PBE-D4 gives zeolitic SiO<sub>2</sub> (IZA code LAU) under 3 bar at 220 K (10% Kr/Ar feed) a selectivity of 67.9.